Calculated properties

| Crystal | Symmetry | System | Method | Remark | Result |
|---|---|---|---|---|---|
| La4As3Se | P2/c | - | PBEsol | - | DOS within ~0.4 eV of E$_F$ 0.282 states/eV per atom |
| Sr$_3$HfNb$_2$O$_9$ | P4/mmm, no. 123 | point defect V$_\text{O}$[0] (site 2 of 4), 30-atom cell, μ$_i$ = μ$_i$(pure element) | r²SCAN+rVV10 | - | E$_{form}$ 6.84 eV |
| BiInSb$_2$Te$_6$ | Pm, no. 6 | nanosheet, 1L | r²SCAN+rVV10 | doubtful | E$_{vac}$ − E$_{CBM}$ 4.82 eV |
| ordered Ta$_{0.8}$Nb$_{0.2}$(001) | I4/m, no. 87 | 8.2 Å thick film | HSE06 | - | work function 3.63 eV |